{"formula": "rock-salt YSb", "sg": "Fm-3m", "xc": "vdW-DF2", "elastic stiffness coefficient c33 [GPa]": 124, "elastic stiffness coefficient c44 [GPa]": 26.3, "elastic stiffness coefficient c66 [GPa]": 26.3}